Computed values

MgIn2Te4 (space group P-42m) | PET-MAD-S 1.6 (machine-learned potential) | elastic constant C44 18.85 GPa | Poisson's ratio (Voigt–Reuss–Hill average) 0.274 | polycrystalline longitudinal sound velocity 3.042 km s⁻¹ | polycrystalline shear wave velocity 1.697 km s⁻¹ | Θ_D (elastic) 170.4 K